DFT results

crystal & system & theory & remark & result \\
\hline
4H-CSi & V$_{\mathrm{Si}}$–Mg$_{\mathrm{Si}}$ complex & HSE06 hybrid DFT & Mg_Si–v_Si(-3) can rearrange into a lower defect; Mg_Si–v_Si can rearrange into a lower defect & net spin moment (charge -3) 3 μB \\
α-quartz O$_2$Si & S$_{\mathrm{O}}$–C$_{\mathrm{O}}$ complex & HSE06 hybrid DFT & C_O–S_O(-1) has rearranged away from the named sites & net spin moment (charge -1) 1 μB \\